Simulation summary

MoHfS₄, isolated sheet; r2SCAN meta-GGA (remark: doubtful); largest single-site spin moment (m_max) 1.522 Bohr magnetons
TaTi₂HfO₈ in Pmmm, orthorhombic; revTPSS; largest single-site spin moment (m_max) 0.293 Bohr magnetons
AlFe₂Sr₂ in C2, monoclinic; DFT (PBE); largest single-site spin moment (m_max) 2.250 Bohr magnetons
4H-Mn₂SrBaO₆, +1% equibiaxial strain in (0001); DFT (PBEsol) (remark: not the ground state); largest single-site spin moment (m_max) 2.643 Bohr magnetons; ΔE vs. the undeformed cell 1.909 meV per atom; average in-plane stress (tensile positive) 2.703 GPa
FeCs₂S₂O₈ in R-3m, rhombohedral; PBE+U; largest single-site spin moment (m_max) 3.800 Bohr magnetons
spinel CdCr2O4 in Fd-3m, spins ferromagnetic; PBEsol+U; largest single-site spin moment (m_max) 2.974 Bohr magnetons
CrLiC₂O₆ in R32, rhombohedral; DFT (PBEsol); largest single-site spin moment (m_max) 2.738 Bohr magnetons
Mn₃Ag₂Y₂O₁₀ in I4/mmm, tetragonal; r2SCAN meta-GGA; largest single-site spin moment (m_max) 2.860 Bohr magnetons